crystal, space group, case, functional, remark, result
ZnSiSb2, R3m, "neutral F interstitial, 28-atom cell", vdW-DF-cx, -, electronic DOS in a window of about ±0.4 eV centered on the Fermi energy 0.203 states/eV per atom
IrSi4Ti3, #26, "neutral vacancy on the Ti sublattice (site 3 of 3), 32-atom cell, μ_i = μ_i(pure element)", r2SCAN meta-GGA, doubtful: it includes the strain energy of another functional's geometry, ΔE_f 2.18 eV